CoFe3V2O10 [C2]
functional: r2SCAN+U
computed electronic band gap: 1.07 eV

CuBe3S4 [P-4m2]
functional: r2SCANh
E_form: -0.96 eV/atom

CeMn2Ga2C [P4/mmm]
functional: r2SCAN
net spin moment: 0.00 μ_B/atom

Na3BrCl2 [P-3m1]
functional: HSE06
computed E_g^dir: 5.47 eV
mass density: 2.54 g/cm³
signed distance to the hull of all other phases (positive above): 5 meV per atom

FeV2Se4 [I4_1md]
functional: r2SCAN
mass density: 5.34 g/cm³
signed distance to the hull of all other phases (positive above): 49 meV per atom
cohesive energy: 4.23 eV/atom

V2SiO4 [P-3m1]
functional: r2SCAN
computed E_g^dir: 1.99 eV

PrPt2 [Fd-3m]
functional: PBE
modulus of rigidity (G): 66.7 GPa
Young's modulus E: 174 GPa

AgIn2AsTe2 [I-4m2]
functional: r2SCAN+rVV10
modulus of rigidity (G): 17 GPa
Young's modulus E: 45 GPa

HfMoI2Br5 [P2/c]
functional: r2SCAN+U+rVV10
V/N: 37.6 Å³ per atom

Sr4HgO5 [C2]
functional: r2SCAN
V/N: 17.3 Å³ per atom

URuSb2 [P4/nmm]
functional: r2SCAN
highest magnetic moment on any atom: 2.30 μ_B
magnetisation μ_0M: 0.00 T
absolute DOS spin polarization at E_F: 0.0 %
energetic preference for ferromagnetism over the lowest-lying alternative ordering: -51 meV per magnetic atom

BeCr12GeO21 [P-1]
functional: r2SCAN+U
E_form: -2.31 eV/atom

KC2N3 [Cm]
functional: r2SCAN+rVV10
E_form: -0.28 eV/atom

LaAuCd [P-62m]
functional: r2SCAN
net spin moment: 0.00 μ_B/atom

Cs5GdO4 [I-4]
functional: PBE
V/N: 36.1 Å³ per atom

LiLu2NbO6 [Pmn2_1]
functional: HSE06
computed E_g^dir: 5.24 eV
mass density: 7.08 g/cm³